Computed values

Compound	System	Functional	Remark	Trap energy E_T − E_V for the +2/+1 transition, with E_V of 4H-SiC [eV]
Si on C's site near the interface of nitrided SiO2 on the polar faces of 4H-SiC	0.4 Å into the 4H-SiC from interface 2, the C face, (000-1), of 4H-SiC against nitrided SiO2, at a site bonded to 1 O + 3 Si	TASK	one site in one model; one charge is only metastable; includes a wider rearrangement of the stack; not converged with the cell's size; the same calculation in HSE06 missed its lab check	-0.55